First-principles data

With r²SCAN shifted to the HSE06 gap, we obtain for CdCa3ON2 (space group P4/mmm) a refractive index at 589 nm (across c) of 2.43 and a refractive index at 589 nm (along c) of 3.17.
With r2SCAN, we obtain for Au5Ba2Ge2 (space group P4/mmm) a calculated band gap of 0.0 eV.
With r²SCAN+rVV10, we obtain for TcTlLiCl6 (space group P-31c) an electrons per atom (filled shells, Tl 6s) of 2.0, a band centre from the valence band top (filled shells, Tl 6s) of -2.99 eV, an electrons per atom (filled shells, Tl 6p) of 0.7, an electrons per atom (filled shells, Tc 4d) of 5.1, a band centre from the valence band top (filled shells, Tc 4d) of -2.97 eV and an electrons per atom (filled shells, Cl 3p) of 5.4.
Calculations on Ca2Sn2S5 (space group Cmc21) with r²SCAN+rVV10 yield a volume of 25 Å³ per atom.
With r2SCAN, we obtain for Nb2PaK3O9 (space group P-3m1) a calculated band gap of 2.8 eV.
Calculations on MnLaN2 (space group Pmmn) with r2SCAN yield an electron effective mass of 0.57 electron masses.
Calculations on Li2MnCr2Ti2(PO4)6 (space group P-1) with r²SCAN+U yield an electrons per atom (filled shells, P 3p) of 1.0, a band centre from the valence band top (filled shells, P 3p) of -5.84 eV, an electrons per atom (filled shells, O 2p) of 5.0 and a band centre from the valence band top (filled shells, O 2p) of -3.59 eV.
With HSE06, we obtain for AlRuCoHf (space group F-43m) a calculated band gap of 0.6 eV.
Calculations on La2PBr2 (space group P-3m1) with r²SCAN+rVV10 yield an electrons per atom (filled shells, La 5d) of 1.9, an electrons per atom (filled shells, La 4f) of 0.2, a band centre from the Fermi level (filled shells, La 4f) of -2.80 eV, an electrons per atom (filled shells, P 3p) of 3.8, a band centre from the Fermi level (filled shells, P 3p) of -2.71 eV and an electrons per atom (filled shells, Br 4p) of 5.3.
With r2SCAN, we obtain for Zr3Co2Pd (space group P4/mmm) a largest spin moment within a sphere of 1.57 μB.
Calculations on AlPd5Sc2 (space group Pbam) with r2SCAN yield a calculated band gap of 0.0 eV.
With r²SCAN+U, we obtain for FeRbCsF6 (space group I-4m2) a formation energy of -2.7 eV per atom.